Simulation summary

NbV5Ru4 (P4/mmm)
functional: r2SCAN meta-GGA
heat of formation: -0.3 eV per atom

Sc2Se3 (R-3)
functional: r2SCAN meta-GGA
C15: 0.1 GPa

CaAg4Sb2 (R-3m)
functional: r2SCAN meta-GGA
small-sphere absorption in water over the 400–700 nm range: 12 μm²/μm³
small-sphere absorption in water over the 700–1350 nm range: 1.4 μm²/μm³

Rb2AgCl3 (Pnma)
functional: r2SCAN + SOC
energy separation of the spin-split valence bands: 0.00 meV
valence-band spin-splitting coefficient α: 0.00 eV Å
conduction-band spin splitting: 0.00 meV
conduction-band spin-splitting constant α: 0.00 eV Å